Formula & Symmetry & System & Theory & Remark & Result \\
\hline
hydrogen-covered silicon (001) 2×1 surface & - & reaction H* + H* → H2(g) (recombinative desorption) at the two atoms of one dimer (Si-H and Sn-H), 2.36 nm² cell & transition-state theory on HSE06-D3(BJ)//r2SCAN+rVV10 with a ωB97M-V cluster correction & r2SCAN+rVV10 missed its lab check on barriers; a higher saddle may lie on the way; the surface rearranged as it relaxed & log₁₀ of the first-order rate constant for barrier crossing at 400 °C, in s⁻¹ -1.8; log₁₀ of the first-order rate constant for barrier crossing at 600 °C, in s⁻¹ 1.7; log₁₀ of the first-order rate constant for barrier crossing at 800 °C, in s⁻¹ 3.9; log₁₀ of the first-order rate constant for barrier crossing at 1000 °C, in s⁻¹ 5.4 \\
pristine TiN(100) & - & (benzene)(1,3-cyclohexadiene)ruthenium adsorbed on a full inhibitor layer of aniline (bound by aniline → C6H6N* + ½ H2; 4.5 per nm²), less one molecule per cell,, 1.78 nm² cell & transition-state theory on rev-vdW-DF2//r2SCAN+rVV10 & not checked against measurements; its electronic state is in doubt; with estimated vibrations & log10 k$_{des}$ (k$_{des}$ in s⁻¹) for desorption of the intact molecule at 150 °C 12.1 \\
Pca2₁ HfO$_{2}$ with 6.25% Sr on cation sites and compensating vacancies on 3.12% of O sites, dopants filling adjacent cation planes perpendicular to the b axis in turn & - & stress-free, Hf30Sr2O62 cell & r2SCAN+rVV10 & not checked against measurements & Hill-averaged bulk modulus 201 GPa; shear modulus G (VRH) 103 GPa \\
clean Ru(0001) & - & reaction HfCp(NMe2)3 → Hf(C5H5)(NMe2)2* + NMe2* (HfCp(NMe2)3 = (cyclopentadienyl)tris(dimethylamido)hafnium) at a full inhibitor layer of CF3COOH (bound by CF3COOH → C2O2F3* + ½ H2; 6.3 per nm²), less one molecule per cell,, 1.57 nm² cell, gas at 10 Pa & transition-state theory on r2SCAN+rVV10 & not checked against measurements; an unconfirmed saddle; the adsorbed precursor is ionized, so this holds only at about one per cell; the inhibitors move aside, over an unknown barrier; with estimated vibrations & log10 A (s⁻¹), reaction from the adsorbed state, 250 °C 8.4; log10(k/s⁻¹) from the adsorbed state at 250 °C -6.0 \\
diamond cubic silicon & - & nearest-neighbor As$_{Si}$–Ga$_{Si}$ pair, charge 0, atom: As with 3 Si at 2.40 Å and 1 Ga at 2.49 Å, part of the defect & PBEsol ΔSCF on r2SCAN geometries & such values missed their lab check; one k-point can split like atoms by about 0.3 eV & As 3d core-level binding energy shift relative to substitutional As on the Si site in charge state +1 -0.62 eV \\
cubic lithium aluminide & Fd$\bar{3}$m, no. 227 & Al randomly substituted for Li, 6.2 per 100 lattice sites, or 12% of the Li sites & GGA-PBEsol & a cell changed shape, which a film might not allow & typical Li–Li NN distance 2.78 Å; typical d$_{NN}$(Li→Al) 2.74 Å; typical Al–Al NN distance 2.75 Å \\
gaseous Ir(OH)⁻ & - & quartet, anion of: hydroxoiridium & ωB97X-D3(BJ) & a ground state's spin is unsure & vibrational zero-point energy 0.309 eV \\
amorphous In-Ga-Zn oxide (In:Ga:Zn = 1:2:1) & - & O atom (bonded to 2 Ga and 2 Zn; 3.66 Å from the defect) at interstitial H (charge -1; as a hydroxyl; nearest metals Ga at 2.5 Å, Ga at 2.6 Å, Ga at 2.6 Å, In at 2.7 Å and Ga at 3.4 Å) & HSE06 on r2SCAN geometries & such values missed their lab check; a learned potential made the glass; metals trap two of the electrons, and in HSE06 such forms are almost never as stable as charge +1; includes a lasting rearrangement of the glass & ¹⁷O quadrupolar coupling constant C_Q -2.72 MHz \\
hydrolytic scission of the Si–C bond of Si(OSiH$_{3}$)$_{3}$–CH$_{3}$, a molecular model of low-k organosilicate glass, promoted by ethylenediamine (EDA) in water & - & 3 further explicit waters, etchant at 1 mol/L, associative path & ωB97M-V/SMD//B3LYP-D4 & this method missed its lab check & ΔG of the reactant complex vs. separated reactants (25 °C) 30.0 kJ mol⁻¹; activation free energy ΔG‡ from the isolated reactants to TS1 at 25 °C (H transfer with formation of the Si-O bond) 73.8 kJ mol⁻¹; free energy of the adduct intermediate relative to the isolated reactants at 25 °C 49.8 kJ mol⁻¹; relative free energy of TS2 at 25 °C (Si-C cleavage and H transfer, separated reactants taken as zero) 154.7 kJ mol⁻¹; ΔG of the product complex vs. separated reactants (25 °C) -74.2 kJ mol⁻¹ \\
Co at the Ru(0001)/bcc Ta(110) coincidence interface & - & one solute atom per 0.76 nm², matched at 6:5 surface cells, rotated by 19.5°, Ta strained by 0.2% and -1.8% & r²SCAN & this method missed its lab check; an idealized interface, with no sites tried inside the Ta; the conductor would break within itself first & ΔW$_{sep}$ per solute atom (Rice-Wang), solute on the Ta fracture surface, negative for embrittlement -0.09 eV; ΔW$_{sep}$ per unit area, solute staying with the Ta slab on separation -0.02 J/m^2 \\
amorphous HfO2 on amorphous SiO2 & - & Si atom (bonded to 4 O at 1.62 to 1.63 Å; 5.2 Å into the amorphous SiO2 from the interface) in a stack & HSE06 ΔSCF & atoms' shifts narrowly missed their lab check; one small model of the interface; the frozen core made Si's shifts 12% too large in test molecules & Si 2p binding energy shift relative to the average inside the amorphous SiO$_{2}$ 0.18 eV \\
monoclinic hafnium oxide & - & Na$_{Hf}$, charge -3, no free-carrier scattering, 1e20 defects/cm³, averaged over directions & r2SCAN + T-matrix and Boltzmann transport & this method missed its lab check on dopants that give free carriers; the defect's scattering is probably a little low; the host's anharmonic force constants fit less well than usual & phononic thermal conductivity k$_{ph}$ at 200 K 14.9 W/mK; phononic thermal conductivity k$_{ph}$ at 400 K 8.05 W/mK; phononic thermal conductivity k$_{ph}$ at 600 K 5.70 W/mK \\
the reaction CH3C(CH)NCHCHNC(CH)CH3* → CH3C(CH)NCHCHN* + CH3CCH* on Al/Ni-terminated NiAl(110) & - & - & harmonic transition-state theory on r2SCAN+rVV10//rev-vdW-DF2 & the same calculation in rev-vdW-DF2 missed its lab check on barriers & base-10 logarithm of the forward reaction rate constant in s⁻¹ at 200 °C 0.9; base-10 logarithm of the forward reaction rate constant in s⁻¹ at 300 °C 3.0; base-10 logarithm of the forward reaction rate constant in s⁻¹ at 400 °C 4.5; log10(k$_{rev}$/s⁻¹) at 300 °C, per site at unit coverages -3.0 \\
a-Ta$_{2}$O$_{5}$ & - & one He atom, at one cell's bottleneck, in a ring of 7 Ta and 7 O atoms, centred 1.73 Å from the nearest atom of the undisturbed glass, closest contact He to O 2.09 Å & PBE0-D3(BJ) on r2SCAN+rVV10 geometries & not checked against measurements; a learned potential made the glass & activation energy of permeability (peak of the lowest-barrier path across the glass, gas-phase reference) 0.77 eV; activation energy for diffusion, from the most stable site to the top of the easiest path through the glass 0.78 eV \\
niobium–tin neutral-atom pair in isolation & - & lowest electronic state found, relative to the separate atoms & scalar-relativistic LDA & not checked against measurements & interatomic potential energy U(r) at r = 0.35 Å 8142.1 eV; interatomic potential energy U(r) at r = 0.4 Å 5582.7 eV; interatomic potential energy U(r) at r = 0.45 Å 3978.6 eV; interatomic potential energy U(r) at r = 0.5 Å 2942.7 eV; interatomic potential energy U(r) at r = 0.6 Å 1694.6 eV; interatomic potential energy U(r) at r = 0.7 Å 994.3 eV \\
β-Si3N4(0001) with 6.0 NH2 and 6.0 NH per nm² & - & band of the antisymmetric C-H stretch of CH3 bonded to Si (2 modes per cell) at the reacting site after the step N-H* + SiMe2(NMe2)2 → N-SiMe(NMe2)2* + CH4, 1.5 nm² cell & r2SCAN+rVV10 & the product may have lower forms & average length of the stretching bonds 1.095 Å; k$_{∥}$ (Cartesian, interatomic, along the bond) 29.9 eV/Å² \\